DFT results

ωB97M-V/C-PCM//B3LYP-D4 run on aqueous Ge-H bond hydrolysis in Ge(GeH3)2(OH)-H (a Ge model cluster), 3 further explicit waters, in pure water, direct path with no adduct (remark: this method missed its lab check; ωB97M-V's barriers for Ge and SiGe are far above those from measured etch rates) finished: Δ‡G at 25 °C (greatest increase from the reactants or any preceding local minimum) = 175.6 kJ mol⁻¹, log10 of the reaction rate per bond in 1/s from the Eyring equation for pure water at 25 °C = -18.0
HISS run on alpha-Al2O3, phosphorus incorporated on the aluminum sublattice, net spin 1 μB at charge -1 and 0 μB at charge -2 (remark: such values missed their lab check) finished: vertical emission energy for radiative electron capture at charge state -1 = 0.77 eV, E_opt (vertical), electron photoionization to the conduction band from charge -2 = 4.73 eV, vertical emission energy for radiative capture of a hole by the defect in charge state -2 = 4.71 eV, Franck-Condon photoionization energy for hole release from charge -1 = 8.68 eV
ωB97M-V//r2SCAN+rVV10 run on SiMe3(NEt2) adsorbed on dried amorphous SiO2, with strained, exposed Si and 1.4 free OH per nm², coverage 0.69 per nm², intact (remark: the same calculation in r2SCAN+rVV10 missed its lab check; one small patch, and a learned potential made the glass; the surface is metastable, as it has a lower form) finished: adsorption energy (negative if bound) = -1.76 eV
RPBE//r2SCAN+rVV10 run on clean monoclinic ZrO2(-111) surface, etch step *OH + *OH → *O + H2O(g) (H2O forming from OH and a neighbouring OH; once the site has reacted with 2 HBr), 1.33 nm² cell (remark: not checked against measurements; other bonds change too; the initial surface may have a lower form) finished: reaction energy to the separated products, at the best site found = 0.80 eV
ωB97X-D3(BJ) run on gaseous BCl2(OSiMe3)⁺, doublet, cation of: dichloro(trimethylsiloxy)borane finished: Hirshfeld partial charge on boron = 0.25 e, min. signed Hirshfeld charge on one Cl atom = -0.02 e, most positive stockholder (Hirshfeld) charge of any Cl atom = 0.00 e, Hirshfeld charge on the trimethylsiloxo ligand = 0.77 e, B Hirshfeld spin population = 0.00, unpaired spin population on each chlorine from Hirshfeld analysis = 0.00
r2SCAN-D4//ωB97X-D3(BJ) run on gaseous Mo(NtBu), name: (tert-butylimido)molybdenum (remark: not checked against measurements; a ground state's spin is unsure) finished: VIE = 5.54 eV, adiabatic ionisation energy = 5.52 eV, E(neutral) − E(anion) with both at the neutral equilibrium geometry = 0.62 eV, EA_ad = 1.02 eV
r2SCAN + Boltzmann transport with a constant relaxation time run on RhZn (Pm-3m, no. 221), r2SCAN structure (remark: this method missed its lab check on Hall coefficients for a constant mean free path) finished: normal Hall coefficient at 295 K (low field, negative for n-type conduction) = 1.44 ×10⁻¹⁰ m³/C
ωB97M-V//ωB97X-D3(BJ) run on the gas-phase protolysis Ru(C2H5)Cp(CO)2 + HCl → RuCpCl(CO)2 + C2H6 finished: Eckart κ(T) for the highest transition state at T = 100 °C = 2.5, Eckart κ(T) for the highest transition state at T = 200 °C = 1.7, Eckart κ(T) for the highest transition state at T = 300 °C = 1.4, Eckart κ(T) for the highest transition state at T = 400 °C = 1.3